DFT results

* BCTSe [Ama2]: r2SCAN modulus of rigidity 22 GPa, elastic modulus 55 GPa
* TiGe2O6 [P42/mnm]: r2SCANh calculated VBM–CBM gap 2.93 eV
* ScReSi [Pnma]: r2SCAN, for the best-conducting or the mean polarisation (remark: above a zero of ε1 at 0.66 eV that is too damped to count) first plasmon energy E_p (best-conducting or mean polarisation) 19.73 eV
* SrPt(BO3)2 [R-3]: r2SCAN total magnetic moment per atom 0.00 μ_B/atom
* Mg2HgS3 [Cmc21]: G0W0 with spin-orbit coupling calculated VBM–CBM gap 3.56 eV
* Mg2ZrO4 [C2/m], temperature: 300: Boltzmann equation in the hybrid HSE06 direction-averaged lattice thermal conductivity κ_lat at 300 K from the HSE06 phonon BTE 13.07 W m⁻¹ K⁻¹, lattice thermal conductivity along the least conductive direction at 300 K (BTE, HSE06) 8.89 W m⁻¹ K⁻¹, max-to-min anisotropy ratio of the phonon thermal conductivity at 300 K from HSE06 BTE calculations 1.85, HSE06 mean relative line width of the phonon modes at 300 K from the Peierls-Boltzmann equation 2.16 %, ratio of coherences' conductivity κ_C to total lattice thermal conductivity at 300 K (Boltzmann equation, HSE06) 2.88 %
* CaSnO3 [Pnma]: r2SCAN ΔH_f -2.50 eV per atom
* Rb4As3 [Cmcm]: r2SCAN+rVV10 total magnetic moment per atom 0.00 μ_B/atom
* NaAlSnS4 [I-4]: HSE06 V/N 26.3 Å³/atom
* Li2Ni3F8 [P4332]: r2SCAN+U V/N 11.2 Å³/atom
* Ag2CdSiTe3S [Cm]: r2SCAN+rVV10 crystallographic density D_x 5.64 g/cm3, E_hull (compound itself excluded from the hull) 63 meV atom⁻¹, cohesive energy 3.14 eV per atom
* strontium zinc tantalate [P-3m1], gap: own: r2SCAN, with independent particles max. principal optical refractive index extrapolated to zero photon energy 2.09, single-oscillator energy E_0 8.2 eV
* Co5Ir2 [C2/m], (112) face: r2SCAN surface energy per unit area 2.20 J/m2
* NdScI3 [C2/m]: Boltzmann equation in r2SCAN+rVV10 fraction of the phonon thermal conductivity carried by interband tunneling at 300 K (r2SCAN BTE) 4.05 %, lattice thermal conductivity anisotropy ratio κ_max/κ_min at 300 K (BTE, r2SCAN) 7.52, smallest eigenvalue of the κ_L tensor at 300 K (r2SCAN-BTE) 0.46 W m⁻¹ K⁻¹, average relative linewidth ⟨Γ/ω⟩ at 300 K from the r2SCAN phonon Boltzmann equation 2.20 %, r²SCAN+rVV10 κ_l,avg at T = 300 K 1.84 W m⁻¹ K⁻¹
* zinc blende beryllium telluride: r2SCAN+rVV10 highest AO figure of merit for longitudinal acoustic waves 4.76 10⁻¹⁵ s³/kg, Brillouin figure (n⁷p²/ρv)_max 254 10⁻⁹ m² s/kg, dn_avg/dP 5.83 10⁻³ per GPa, maximum stress-optic coefficient 18.5 per TPa
* barium manganese fluoride [Cmc21]: r2SCAN+U B_0 58 GPa
* rhombohedral Al4C3 [R-3m]: Boltzmann equation in r2SCAN+rVV10 fraction of the phonon thermal conductivity carried by interband tunneling at 300 K (r2SCAN BTE) 1.00 %, lattice thermal conductivity anisotropy ratio κ_max/κ_min at 300 K (BTE, r2SCAN) 1.02, smallest eigenvalue of the κ_L tensor at 300 K (r2SCAN-BTE) 28.79 W m⁻¹ K⁻¹, average relative linewidth ⟨Γ/ω⟩ at 300 K from the r2SCAN phonon Boltzmann equation 1.20 %, r²SCAN+rVV10 κ_l,avg at T = 300 K 29.26 W m⁻¹ K⁻¹
* Nb3B4 [Immm], (015) face: r2SCAN E_vac − E_F 4.49 eV [experimental value: Nb3B4 (Immm): work function 3.89 eV (298 K)]
* rock salt strontium polonide: HSE06 calculated VBM–CBM gap 2.21 eV
* diphosphorus trisulfide [P21/c]: r2SCAN+D3 sliding barrier ΔE_slide 4.53 meV/Å^2, interlayer slip barrier (harder-to-shear interface if there are two) 4.53 meV/Å^2
* ScZr2N3 [Immm]: r2SCAN superconducting gap variation across the Fermi surface (r2SCAN, SOC-corrected where applicable) 54 %, r2SCAN London penetration depth λ_L in the clean limit, including any SOC correction 35 nm, clean-limit coherence length (r2SCAN, with any SOC correction) 241 nm, product λ⟨ω²⟩ of EPC constant and mean square phonon frequency in r2SCAN, with any SOC correction 1035 meV², ω_log (r2SCAN, with any SOC correction) 36.9 meV
* Ag2ZnSiTe4 [I-4]: r2SCAN crystallographic density D_x 5.69 g/cm3, E_hull (compound itself excluded from the hull) -7 meV atom⁻¹, cohesive energy 2.85 eV per atom
* Ca3SnF2 [Cmcm]: r2SCAN modulus of rigidity 28 GPa, elastic modulus 70 GPa
* In3CrO6 [R-3], temperature: 300, grain: 20, mass of: Cr, mass: 115.0: Boltzmann equation in r2SCAN, with Cr's mass set to 115 (remark: without scattering by spins) orientation-averaged phonon thermal conductivity at 300 K from the Boltzmann transport equation using r²SCAN and a modified mass for one element 14.75 W m⁻¹ K⁻¹, r2SCAN Boltzmann-transport lattice thermal conductivity κ_l along the best-conducting direction at 300 K after mass substitution on one element 15.52 W m⁻¹ K⁻¹, smallest principal component of the lattice thermal conductivity tensor at 300 K from the Boltzmann transport equation with r²SCAN and a modified mass for one element 13.19 W m⁻¹ K⁻¹, κ_L,max/κ_L,min at 300 K (r²SCAN, BTE, mass of one element modified) 1.18, direction-averaged κ_L at 300 K without isotope scattering (r2SCAN phonon BTE, modified atomic mass for one element) 14.77 W m⁻¹ K⁻¹, lattice thermal conductivity along the a axis at 300 K from the Boltzmann transport equation in r2SCAN with the atomic mass of one element changed 15.52 W m⁻¹ K⁻¹